Calculated properties

| formula | symmetry | case | functional | remark | result |
|---|---|---|---|---|---|
| Mg1 Pb2 S3 | No. 164 | - | HSE | - | E_form -0.85 eV per atom |
| Au1 Ga1 La1 Mg1 | No. 216 | - | HSE | - | E_form -0.63 eV per atom |
| Al3 In1 P3 Sb1 | No. 25 | - | GFN1-xTB (tight binding) | - | GH 27.35 GPa; Young's modulus (Voigt–Reuss–Hill average) 72.72 GPa; maximum zone-centre phonon frequency ω_max of the modelled cell 437.5 cm-1; mixing enthalpy with respect to Pmm2 In4P3Sb and Pmm2 Al4P3Sb -204.5 meV per atom; isotropic Poisson ratio (VRH) 0.329; calculated Vickers hardness (empirical relation) 4.130 GPa |
| Cu6 Pt1 Zn1 | No. 123 | - | GGA-PBEsol | - | electrical resistivity at 300 K 4.8 μΩ·cm |
| Fe2 Si1 | No. 164 | -0.5% biaxial strain in the (0001) plane | TM | - | magnetic moment per atom 0.67 μ_B/atom |
| In3 V4 | No. 191 | - | GGA-PBEsol | not the ground state; doubtful | incompressibility 119 GPa |
| Ag1 Cl12 Nb1 Ta1 | No. 1 | - | r2SCAN+D3(BJ)-ATM | - | mixing enthalpy with respect to P-1 Ta2AgCl12 and P-1 Nb2AgCl12 -0.034 meV per atom |
| S2 Se1 Zn3 | No. 115 | - | GGA-PBEsol | without LO-TO splitting | maximum zone-center phonon frequency (no LO-TO splitting) 325 cm-1 |
| V3AlC2 | P63/mmc | - | HSE | - | mean atomic volume 10.6 Å³ per atom |
| Al4 As1 P3 | No. 160 | -0.5% biaxial strain in the (0001) plane | PET-OMat-S (machine-learned potential) | - | mean atomic volume 21.4 Å³ per atom |
| Bi1 Cl6 Mg1 Tl1 | No. 149 | -2.4% biaxial strain in the (11-20) plane | r²SCAN | - | calculated bandgap 3.95 eV |
| Ni4Zn3Al | I4/mmm | - | r²SCAN | - | density 8.187 g cm⁻³; average nearest-neighbor distance 2.484 Å; unit-cell parameter a 3.788 Å; c 12.95 Å; average of the 12 shortest interatomic distances from the Ni site 2.554 Å |